First-principles data

amorphous HfO2 film on amorphous InGaZnO4, O vacancy (charge 0; 1.9 Å into the amorphous HfO2 from the interface; nearest its centre are O at 1.0 Å, Hf at 2.3 Å and Hf at 2.3 Å) in a stack by PBEsol on HSE06 geometries (remark: atoms' shifts narrowly missed their lab check; one small model of the interface; includes a wider rearrangement of the stack; atoms move off their sites; the carrier is trapped on other atoms nearby) => defect-induced initial-state ΔEB(O 1s) for one atom at a distance of 1.0 Å from the defect center -0.09 eV, defect-induced chemical shift of the hafnium 4f binding energy (initial state, one atom, lower-valued of 2 environments at 2.3 Å from the defect centre) -0.31 eV, change in Hf 4f binding energy on introducing the defect (initial-state model, single atom, higher in value of 2 kinds of site 2.3 Å from the defect centre) -0.16 eV, defect-induced initial-state ΔEB(O 1s) for one atom at a distance of 2.5 Å from the defect center 0.43 eV, defect-induced initial-state ΔEB(Hf 4f) for one atom at a distance of 2.5 Å from the defect center 0.48 eV, defect-induced initial-state ΔEB(O 1s) for one atom at a distance of 2.8 Å from the defect center -0.11 eV
m-phase HfO2(001) on an amorphous SiO2 layer, O vacancy (charge 0; 5.9 Å into the monoclinic HfO2 from the interface; nearest its centre are Hf at 2.0 Å, Hf at 2.0 Å and Hf at 2.1 Å) in a stack by PBEsol on HSE06 geometries (remark: atoms' shifts narrowly missed their lab check; one small model of the interface) => defect-induced initial-state ΔEB(O 1s) for one atom at a distance of 3.7 Å from the defect center -0.01 eV
Si4O5N2/Si(001), regular Si-Si bond with added F (charge +1; 0.9 Å into the Si from the interface; nearest its centre are F at 0.4 Å, Si at 1.8 Å and Si at 2.0 Å) in a stack by PBEsol on HSE06 geometries (remark: atoms' shifts narrowly missed their lab check; one small model of the interface) => defect-induced initial-state ΔEB(O 1s) for one atom at a distance of 4.4 Å from the defect center 0.32 eV, defect-induced initial-state ΔEB(Si 2p) for one atom at a distance of 5.0 Å from the defect center 0.27 eV, defect-induced initial-state ΔEB(Si 2p) for one atom at a distance of 5.1 Å from the defect center 0.30 eV, defect-induced initial-state ΔEB(Si 2p) for one atom at a distance of 5.4 Å from the defect center 0.93 eV
film of HfO2 on SiO2-covered Si(110), O vacancy (charge 0; 2.9 Å into the amorphous HfO2 from the SiO2/HfO2 interface nearest the channel's upper face; nearest its centre are Hf at 2.1 Å, Hf at 2.1 Å and Hf at 2.2 Å) in a stack by PBEsol on HSE06 geometries (remark: atoms' shifts narrowly missed their lab check; one small model of the interface) => defect-induced O 1s core-level binding energy shift (initial-state approximation, mean of 2 atoms at 2.6 Å from the defect centre, higher-valued of 2 groups there) 0.04 eV, defect-induced initial-state ΔEB(O 1s) for one atom at a distance of 2.7 Å from the defect center 0.08 eV, defect-induced initial-state ΔEB(O 1s) for one atom at a distance of 2.8 Å from the defect center 0.13 eV, defect-induced initial-state ΔEB(O 1s) for one atom at a distance of 2.9 Å from the defect center 0.08 eV, defect-induced chemical shift of the oxygen 1s binding energy (initial state, one atom, lower-valued of 2 environments at 3.4 Å from the defect centre) -0.11 eV, change in O 1s binding energy on introducing the defect (initial-state model, single atom, higher in value of 2 kinds of site 3.4 Å from the defect centre) -0.01 eV